Calculated properties

Q: What does r2SCAN + Landauer transport give for Ni at the Σ9 symmetric tilt GB in fcc Rh with boundary plane (114) and tilt axis [1-10] (substituting for Rh, 0.82 solute atoms per nm²) (remark: this method missed its lab check on pure metals' clean boundaries; what a magnetic solute adds depends strongly on the functional; the functionals differ on the solute's moment; may not be converged)?
A: The specific resistance of one spin channel alone (spin up) is 0.836 fΩ m² and the specific resistance of one spin channel alone (spin down) is 0.821 fΩ m².

Q: What does PBEsol + Landauer transport give for Mn substituting for Al at the Σ5 (210)[001] symmetric tilt grain boundary in CsCl-type NiAl (2.73 solute atoms per nm²) (remark: the same calculation in r2SCAN missed its lab check on pure metals' clean boundaries; what a magnetic solute adds depends strongly on the functional; may not be converged)?
A: The specific resistance of one spin channel alone (spin up) is 1.87 fΩ m² and the specific resistance of one spin channel alone (spin down) is 1.82 fΩ m².